Sr2RhPt3Si4 in P-4m2 by AM05 => near-Fermi-level density of states (DOS, window half-width ≈ 0.2 eV) 0.456 states/eV per atom
L12 Cu3Ag in Pm-3m by DFT (LDA) (remark: doubtful) => mean Fermi speed 8.786 10⁵ m/s
SrCa3SiGe in P1 by DFT-r2SCAN => ΔHf -0.63 eV atom⁻¹
Sc3TiN4 in P2/c by DFT-PBEsol => ΔHf -2.07 eV atom⁻¹
CoPd7 in Fm-3m by EAM (force field) => min. optical phonon freq. at Γ (imag. as negative) 77.62 cm^-1
CH3F in P21/c, P = 4 GPa by rVV10 => ⟨dNN⟩ 1.158 Å, min. F–1NN distance 1.435 Å, longest F bond length in the first coordination shell 1.435 Å
NiAu3InBi in P3m1 by DFT-PBEsol (remark: doubtful: it relaxed to a cell whose proportions differ from the given one's by over 8%) => volume per atom 19.3 A^3/atom
In2SnCl4 in C2/m by PET-OMat-S (machine-learned potential) => volume per atom 35.7 A^3/atom
SrSnO3 in P4/mbm by HSE06+BSE => power reflection coefficient at 589 nm 12.02 %, refractive index at a wavelength of 589 nm 2.061
WTe2 in Cmce by r2SCAN+rVV10 => volume per atom 26.0 A^3/atom
MoAg4 in I4/m by MACE-MPA-0 (machine-learned potential) => volume per atom 17.5 A^3/atom
BAl3As2P2 in Pm by DFT-r2SCAN => electron effective mass 0.36 m0
H2HgF4 in C2/m by PBEsol+D3 (remark: doubtful: it includes the strain energy of another functional's geometry) => ΔHf -1.56 eV atom⁻¹
Zr4FeCu3 in Pmmm by MACE-MPA-0 (machine-learned potential) => min. optical phonon freq. at Γ (imag. as negative) -40.47 cm^-1
Tl5AgO2Te in P4/mmm by DFT (LDA) => near-Fermi-level density of states (DOS, window half-width ≈ 0.2 eV) 0.233 states/eV per atom
Nb2GaCl6 in C2/m by r2SCAN+rVV10 => near-Fermi-level density of states (DOS, window half-width ≈ 0.2 eV) 0.088 states/eV per atom
MnNbS4 in P2/m, fixed NbWS4 cell by r2SCAN+D3(BJ) => near-Fermi-level density of states (DOS, window half-width ≈ 0.2 eV) 0.460 states/eV per atom, spin polarisation of the electronic states near the Fermi level 15.26 %, maximum local spin moment 3.037 μB
Sc4CoGa3 in Pmm2 by DFT-r2SCAN => near-Fermi-level density of states (DOS, window half-width ≈ 0.2 eV) 0.698 states/eV per atom
NiPdAu7 in P-31m by vdW-DF-cx => near-Fermi-level density of states (DOS, window half-width ≈ 0.4 eV) 0.581 states/eV per atom
chalcopyrite MgGeP2, P = 6 GPa by DFT-HSE06 => volumetric change -6.920 %
La4SeS3O4 in Cm, P = 4 GPa by LAK => electron effective mass 0.60 m0
RaMgBiH in P3m1 by DFT-PBEsol => min. optical phonon freq. at Γ (imag. as negative) 67.40 cm^-1
Ca5Se4Te in I4/m by QSGW => calculated direct band gap 4.441 eV
MgZn3Se4 in P-43m by DFT-PBEsol => C44 32.65 GPa, νH 0.325, polycrystalline P-wave velocity 4.376 km/s, polycrystalline shear wave velocity 2.229 km/s, θD from elastic constants 260.5 K
Co4Pd in I4/mmm, (100) plane strained biaxially by -0.75% by DFT-PBEsol => net magnetization 1.42 μB/atom
LuScCu2O2Se2 in P4mm, -4.5% [110] uniaxial strain by TASK => mh* (harmonic average over directions) 0.712 m0, optical transition energy (median) 6.632 eV
Ti4C3Sn in R-3m by DFT-r2SCAN => crystal density 5.709 g/cm^3, ⟨dNN⟩ 2.222 Å, a 3.130 Å, unit cell dimension c 35.60 Å, mean distance between the tin site and the 12 closest atoms 3.057 Å
Pb5SiC4 in R3m by vdW-DF-cx => near-Fermi-level density of states (DOS, window half-width ≈ 0.2 eV) 0.388 states/eV per atom
LaMg5 in F-43m by DFT-r2SCAN => volume per atom 26.1 A^3/atom
VTi2Pt2S10 in P-3m1, fixed VSn2Pt2S10 cell by SCAN+rVV10 => maximum local spin moment 1.361 μB
Zr3S2Se2Te2 in P3m1, P3m1 ordered phase, 17% dissimilar pairs by r2SCAN+D3(BJ) => ΔHf -1.49 eV atom⁻¹
ecandrewsite (ZnTiO3), (0001) plane strained biaxially by +3% by HSEsol => calculated energy band gap 4.65 eV; vs measured: unstrained ZnTiO3 (R-3): band gap 3.1 eV